Computed values

Mg$_{2}$SnSiN$_{4}$ [I$\bar{4}$] was studied in revTPSS (remark: doubtful: it includes the strain energy of another functional's geometry), where its configurational energy (I$\bar{4}$2m ordering taken as zero) equals -22.16 meV atom⁻¹.
Within r2SCAN, MgBeZn$_{2}$Se$_{4}$ [C2] is found to have a configurational energy (I$\bar{4}$2m ordering taken as zero) of 7.911 meV atom⁻¹.